Calculated properties

Within r2SCAN+rVV10, cubic NaCl(110)/SiO₂(100) [P4₁2₁2], lattice match 2 is found to have a minimum interfacial distance of 2.04 Å.

cubic TbHg(110)/hexagonal AlN(11-20) was studied in r2SCAN+rVV10, where its minimum interfacial distance equals 2.26 Å and its dipole potential step across the interface equals -0.136 eV.

Within r2SCAN+rVV10, cubic Pt(110)/tetragonal Dy₂O₂Te(103) is found to have a minimum interfacial distance of 2.11 Å and a dipole potential step across the interface of 1.75 eV.

hexagonal Ho(0001)/hexagonal AlN(0001)A was studied in r2SCAN+rVV10, where its minimum interfacial distance equals 2.24 Å and its dipole potential step across the interface equals 0.300 eV.